compound	case	theory	remark	total energy relative to the ferroelectric orthorhombic (Pca2_1) film [meV per formula unit]
antipolar orthorhombic (Pbca) Hf₀.₅Zr₀.₅O₂ doped with 3.12 cat.% Be, charge-compensated by oxygen vacancies on 1.56% of the O sites	epitaxially strained to the (111) plane of the polar phase at 0% biaxial strain, in its own lowest-energy orientation, single Zr₁₆Hf₁₅BeO₆₃ SQS	LDA	not checked against measurements	-5.5